Simulation summary

Task: estimate the LDA result for CoAlSi (space group F-43m, cubic) (remark: without LO-TO splitting).
Answer: highest zone-center phonon 340 cm⁻¹

Q: What does r²SCAN give for La<sub>2</sub>Rh<sub>2</sub>AlSi (space group P4mm, tetragonal) (on the lattice of La2Co2AlSi) (remark: without LO-TO splitting)?
A: The highest zone-center phonon is 367 cm⁻¹.

Q: What does PET-MAD-S 1.6 (machine-learned potential) give for Cs<sub>2</sub>K<sub>2</sub>BeSb<sub>2</sub> (space group R-3m, rhombohedral) (remark: without LO-TO splitting)?
A: The highest zone-center phonon is 736 cm⁻¹.

Q: What does PBEsol give for Nb5Mn (space group Cmmm) (remark: without LO-TO splitting)?
A: The highest zone-center phonon is 257 cm⁻¹.

Task: estimate the r2SCAN+D3(BJ) result for 1T-tantalum diselenide (remark: without LO-TO splitting).
Answer: highest zone-center phonon 269 cm⁻¹

Task: estimate the PBEsol result for Lu<sub>2</sub>Si<sub>2</sub>Se<sub>7</sub> (space group C2/m, monoclinic) (remark: without LO-TO splitting).
Answer: highest zone-center phonon 420 cm⁻¹

Q: What does MACE-MPA-0 (machine-learned potential) give for Pd<sub>5</sub>Pt (space group P4/mmm, tetragonal) (on the lattice of Pd5Ni) (remark: without LO-TO splitting)?
A: The highest zone-center phonon is 224 cm⁻¹.

Task: estimate the PBEsol result for chalcopyrite silver aluminum sulfide (remark: without LO-TO splitting).
Answer: highest zone-center phonon 435 cm⁻¹